r²SCAN molecular dynamics predicts that one impact of a neutral 8 eV He atom on clean (100)-oriented tungsten surface (incident along the normal, on a line that passes 1.18 Å from W at the top and 1.79 Å from W at the top, slab at 0 K) (remark: not checked against measurements; one trajectory, not a mean) has a kinetic energy of the scattered He of 7.37 eV, an E_f/Ei of the scattered He of 92.2 %, an outgoing angle of the reflected helium atom with respect to the surface normal of 17 degrees and a scattering angle of reflected He relative to the incident direction of 163 degrees.